{"formula": "trigonal Pb₅Se₄Te", "sg": "P-3m1", "xc": "DFT-HSE06", "remark": "doubtful: it includes the strain energy of another functional's geometry", "energy per atom referenced to the P3m1 atomic arrangement [meV atom⁻¹]": -4.019}
{"formula": "trigonal Ti₃TaAl₂N₂", "sg": "P-3m1", "case": "P-3m1-ordered, unlike-pair fraction 0%", "xc": "TM", "remark": "doubtful: it includes the strain energy of another functional's geometry", "energy per atom referenced to the P3m1 atomic arrangement [meV atom⁻¹]": 8.651}
{"formula": "orthorhombic Ga₂SbAs", "sg": "Pmn2₁", "xc": "MS-PBEl", "remark": "doubtful: it includes the strain energy of another functional's geometry", "energy per atom referenced to the P3m1 atomic arrangement [meV atom⁻¹]": -8.994}
{"formula": "trigonal HfZr₃Pb₂As₂", "sg": "P-3m1", "case": "P-3m1-ordered, unlike-pair fraction 17%", "xc": "mBEEF", "remark": "doubtful: it includes the strain energy of another functional's geometry", "energy per atom referenced to the P3m1 atomic arrangement [meV atom⁻¹]": 0.107}